First-principles data

* quartz (SiO2) [P3221], complex formed by germanium substituting for silicon and aluminum substituting for silicon, total magnetic moment 2 μB for q = +1 and 1 μB for q = 0, metastable configuration at q = +1: HISS (remark: the pair isn't bound at some charges; from an extrapolated curve; such values missed their lab check) relaxation energy (charge +1, from the geometry of charge 0) 1.26 eV, Huang Rhys factor (charge +1, from the geometry of charge 0) 27
* 4H-SiC, complex formed by a silicon-site vacancy and a carbon antisite on the silicon site, Si_h–Si_k site pair, M(q = -2) = 2 μ_B, M(q = -3) = 1 μ_B: DFT-r2SCAN (remark: the spin is unsure; such values missed their lab check) relaxation energy (charge -2, from the geometry of charge -3) 0.27 eV, Huang Rhys factor (charge -2, from the geometry of charge -3) 3.5, effective phonon energy (charge -2, along the -2/-3 configuration coordinate) 65 meV, relaxation energy (charge -3, from the geometry of charge -2) 0.30 eV, Huang Rhys factor (charge -3, from the geometry of charge -2) 3.7, effective phonon energy (charge -3, along the -2/-3 configuration coordinate) 70 meV
* diamond cubic Si [Fd-3m], complex formed by manganese at an interstitial site and a substitutional gold dopant, net magnetization 4 μB (q = 0), 5 μB (q = -1): DFT-r2SCAN (remark: such values missed their lab check) relaxation energy (charge 0, from the geometry of charge -1) 0.06 eV, Huang Rhys factor (charge 0, from the geometry of charge -1) 3.2, effective phonon energy (charge 0, along the 0/-1 configuration coordinate) 18 meV, relaxation energy (charge -1, from the geometry of charge 0) 0.07 eV, Huang Rhys factor (charge -1, from the geometry of charge 0) 3.8, effective phonon energy (charge -1, along the 0/-1 configuration coordinate) 18 meV
* HfZrO4 [Pc], Y on Zr's site next to interstitial H, net spin 1 μB at charge -1 and 0 μB at charge -2, in a metastable form at charge -2: DFT-r2SCAN (remark: one charge is never the lowest (negative U); such values missed their lab check) relaxation energy (charge -1, from the geometry of charge -2) 1.88 eV
* c-BN, titanium substituting for boron, net magnetization 0 μB (q = +1), 1 μB (q = 0): DFT-r2SCAN (remark: such values missed their lab check) relaxation energy (charge +1, from the geometry of charge 0) 0.49 eV, Huang Rhys factor (charge +1, from the geometry of charge 0) 4.0, effective phonon energy (charge +1, along the +1/0 configuration coordinate) 108 meV, relaxation energy (charge 0, from the geometry of charge +1) 0.50 eV, Huang Rhys factor (charge 0, from the geometry of charge +1) 4.1, effective phonon energy (charge 0, along the +1/0 configuration coordinate) 111 meV
* diamond-cubic Ge [Fd-3m], Bi on Ge's site next to C on Ge's site, net spin 1 μB at charge 0 and 0 μB at charge -1: HISS (remark: such values missed their lab check) relaxation energy (charge 0, from the geometry of charge -1) 0.15 eV, Huang Rhys factor (charge 0, from the geometry of charge -1) 7.1, effective phonon energy (charge 0, along the 0/-1 configuration coordinate) 21 meV, relaxation energy (charge -1, from the geometry of charge 0) 0.12 eV, Huang Rhys factor (charge -1, from the geometry of charge 0) 5.9, effective phonon energy (charge -1, along the 0/-1 configuration coordinate) 21 meV
* hafnon (HfSiO4), vanadium substituting for hafnium, net magnetization 2 μB (q = -1), 3 μB (q = -2): HISS (remark: such values missed their lab check) relaxation energy (charge -1, from the geometry of charge -2) 1.24 eV, Huang Rhys factor (charge -1, from the geometry of charge -2) 26, effective phonon energy (charge -1, along the -1/-2 configuration coordinate) 41 meV, relaxation energy (charge -2, from the geometry of charge -1) 1.40 eV, Huang Rhys factor (charge -2, from the geometry of charge -1) 32, effective phonon energy (charge -2, along the -1/-2 configuration coordinate) 38 meV
* c-BAs, iridium substituting for boron: DFT-HSE06 (remark: unreliable, as a larger cell changes the relaxation energy greatly) relaxation energy (electron capture at charge +1) 0.33 eV, mean phonon energy (electron capture at charge +1) 33 meV